{"compound": "MgO (magnesia)", "system": "substitutional Co on the Mg site (CoMg), charge -1, spin 1, about Oh symmetry, nucleus: Co with 6 O at 2.21 Å, part of the defect and with the most spin", "method": "hybrid DFT (HSE06)", "remark": "transition-metal guests' couplings missed their lab check; the orbital term is left out, and may be large", "⁵⁹Co principal hyperfine coupling constant (smallest in magnitude) [MHz]": -187, "cobalt-59 hyperfine coupling tensor eigenvalue with the second-largest absolute value [MHz]": -187, "principal value of A(⁵⁹Co) with the largest absolute value [MHz]": -187, "core-polarization contribution to the isotropic hyperfine coupling of ⁵⁹Co [MHz]": -238}
{"compound": "AlN (aluminium nitride)", "system": "substitutional Co on the Al site (CoAl), charge -2, spin 1, about C1 symmetry, nucleus: Co with 4 N at 2.06 to 2.14 Å, part of the defect and with the most spin", "method": "hybrid DFT (HSE06)", "remark": "transition-metal guests' couplings missed their lab check; the orbital term is left out, and may be large", "⁵⁹Co principal hyperfine coupling constant (smallest in magnitude) [MHz]": -107, "cobalt-59 hyperfine coupling tensor eigenvalue with the second-largest absolute value [MHz]": -129, "principal value of A(⁵⁹Co) with the largest absolute value [MHz]": -158, "core-polarization contribution to the isotropic hyperfine coupling of ⁵⁹Co [MHz]": -239}